{"formula": "TiSi2", "sg": "Cmcm", "case": "Ge impurity, rich limits from the elemental reference phases or the onset of spontaneous vacancy formation, neglecting secondary compound phases", "xc": "PBEsol on r²SCAN geometries", "remark": "the same calculation in r2SCAN missed its lab check", "equilibrium activation energy of diffusion by Si vacancies, from its most stable site (Ti-rich) [eV]": 0.78, "equilibrium activation energy of diffusion by Si vacancies, from its most stable site (Si-rich) [eV]": 1.79}